r²SCAN+rVV10 predicts that Mn in place of Ti paired with a vacancy of O at the head-to-tail 90° domain wall on (101) in tetragonal PbTiO3 (charge 0, defect at (0.5, 0.5, 0.5) and (0.5, 0.5, 1) of the non-polar parent's cell, one defect per 89 Å² of wall) has a shortest Mn bond length at the most stable site at the domain wall of 2.03 Å, a net atomic charge of Mn from Bader analysis, most stable site at the DW of 1.50 e, a magnetic moment of Mn (at its best place at the wall) of 4.36 μB, a d_min(Mn) in the preferred domain of 2.03 Å, a Bader charge on Mn in the energetically favoured domain of 1.50 e and a magnetic moment of Mn (in its preferred domain) of 4.37 μB.